1. IrAl3 in P6_3/mmc, No. 194, Na3As-type, uniaxial tension along [2-1-10], other stress components relaxed: r2SCAN d(Ir–Al) of the most stretched bond at tensile strain ε = 0% 2.793 Å, d(Ir–Al) of the most stretched bond at tensile strain ε = 1% 2.814 Å, d(Ir–Al) of the most stretched bond at tensile strain ε = 2.5% 2.845 Å